Calculated properties

ωB97M-V//ωB97X-D3(BJ) predicts that the gas-phase dissociation RhCp(thf) → RhCp + THF (thf: tetrahydrofuran) (remark: not checked against measurements) has a dissociation energy at 0 K of 0.76 eV.